* amorphous Ga2O3, O atom (bonded to 3 Ga; 3.99 Å from the defect) at an O vacancy (charge +2; the missing O was bonded to 3 Ga; nearest metals Ga at 2.4 Å, Ga at 2.5 Å, Ga at 2.7 Å, Ga at 3.1 Å and Ga at 3.7 Å): HSE06 on r2SCAN geometries (remark: such values missed their lab check; a learned potential made the glass; includes a lasting rearrangement of the glass) quadrupole coupling C_Q of ¹⁷O 5.21 MHz
* gaseous Rh(NH2)3: ωB97X-D3(BJ) dipole moment 0.00 D
* cubic NiGa in #221, mode I cleavage on (110), cut between atomic planes 2.03 Å apart, with Ni and Ga outermost on both sides: r2SCAN+rVV10 on r2SCAN geometries (remark: not checked against measurements) relaxed work of separation (both faces together, in the 1×1 cell) 3.01 J/m², rigid work of separation (both faces together, unrelaxed) 3.28 J/m², peak traction (in rigid separation, estimated at r2SCAN's peak opening) 22.2 GPa
* cubic InAl3As4 in #215, K_{Al}, an ordered alloy: DD-RSH-CAM distance from the K atom to its nearest neighbour, As (charge -2) 2.94 Å, displacement of the K atom from the lattice site (charge -2) 0.78 Å
* reaction Ru(Me-amd)(CO)2* → Ru(Me-amd)(CO)* + CO* on Al/Ru-terminated RuAl(110), Me-amd: N,N'-dimethylacetamidinate: rev-vdW-DF2 (remark: this method missed its lab check; an earlier saddle may be higher) activation barrier from the adsorbed reactant 0.33 eV
* CpMo(CO)2NO/H2O thermal ALD process for Mo on Mo(111), doses: 10 Pa for 2 s then 100 Pa for 10 s, with 5 s purges: a mean-field microkinetic model on RPBE//rev-vdW-DF2 (worse than guessing on published processes) (remark: this model missed its lab check; the precursor already loosens a ligand as it lands; the model has no sink for the precursor's carbon, so any that stays limits growth; saturation is unsure, as dense layers rebuild the surface; self-limited growth) net Mo growth per cycle (300 °C) 3.1 atoms/nm², net Mo growth per cycle (400 °C) 4.0 atoms/nm²
* tetragonal InAlP2 in #115, Cd_{In}: HSE06 (remark: not checked against measurements) highest stable charge 0.00 e, lowest stable charge -1 e
* cubic Sc2O3, V_{Sc}, on the Sc site with 6 O neighbours at a mean 2.12 Å, net spin 1 μB at charge -2 and 0 μB at charge -3: DD-r2SCAN (remark: one charge is never the lowest (negative U); such values missed their lab check) relaxation energy (charge -2, from the geometry of charge -3) 1.27 eV, Huang Rhys factor (charge -2, from the geometry of charge -3) 24, effective phonon energy (charge -2, along the -2/-3 configuration coordinate) 47 meV, relaxation energy (charge -3, from the geometry of charge -2) 1.43 eV, Huang Rhys factor (charge -3, from the geometry of charge -2) 25, effective phonon energy (charge -3, along the -2/-3 configuration coordinate) 53 meV